Task: estimate the Boltzmann equation in PET-MAD, on a structure that the potential relaxed and DFT didn't result for Sr2SeCl2 in P-3m1 (temperature: 300).
Answer: relative weight of the Wigner coherence term in κ_lat at room temperature (BTE with an ML interatomic potential) 10 %, four-phonon scattering fraction for heat-carrying phonons at room temperature (BTE, MLIP) 13 % and MFP below which phonons contribute 50% of κ_lat at room temperature (ML potential, BTE) 8.8 nm

Q: What does DFT (r2SCAN) give for CeCo9Si4 in I4/mcm?
A: The ρ_calc is 7.60 g/cc, the energy relative to competing phases is -6 meV/atom, the cohesive energy is 5.05 eV/atom and the N(E_F) is 0.42 per eV per atom.

Q: What does DFT (r2SCAN) give for GdPdSi in P-6m2?
A: The atomic volume is 20 A^3/atom.

Q: What does r2SCAN+rVV10 give for NaNi3O6Br in P1?
A: The atomic volume is 13 A^3/atom.